| formula | case | functional | remark | result |
|---|---|---|---|---|
| bare amorphous Al2O3 | surface Al atom (bonded to 3 O, and to C and Zn of the adsorbate; level with the adsorbate-free surface's top heavy atom) beside intact adsorbed ZnEt2, coverage 0.90 per nm² | PBEsol ΔSCF on r2SCAN+rVV10 geometries | its lab check passed, but had no case like this; one small patch, and a learned potential made the glass; its calibration, in a metal, may not carry over; at best metastable, as a reacted form is lower; a bond of the surface opens | binding energy E_b of the aluminum 2p3/2 level with respect to the vacuum level of the surface without adsorbates (calibrated to one measured line) 78.62 eV |
| adsorbate-free Al(111) | surface Al atom (bonded to 9 Al, and to Al of the adsorbate; 0.1 Å above the adsorbate-free surface's top heavy atom) beside the adsorbed product of the step AlMe3 → AlMe2* + Me*, surface coverage 0.91 nm⁻² | PBEsol ΔSCF on r2SCAN+rVV10 geometries | its lab check passed, but had no case like this; the product may have lower forms | Al 2p3/2 core-level binding energy relative to E_F (calibrated against one experimental peak) 72.52 eV; E_B(Al 2p3/2) − E_B(substrate Al 2p3/2) -0.12 eV |
| AlN(0001), with three F for every four top Al atoms | surface Al atom (bonded to 3 N; 1.9 Å below the adsorbate-free surface's top heavy atom) beside intact adsorbed ZnEt2, coverage 1.00 per nm² | PBEsol ΔSCF on r2SCAN+rVV10 geometries | its lab check passed, but had no case like this; the slab has an unscreened polarization field; the slab's own field lowers the top's lines by roughly 0.55 eV against the substrate's; its calibration, in a metal, may not carry over; at best metastable, as a reacted form is lower; a bond of the surface opens | binding energy E_b of the aluminum 2p3/2 level with respect to the vacuum level of the surface without adsorbates (calibrated to one measured line) 80.53 eV |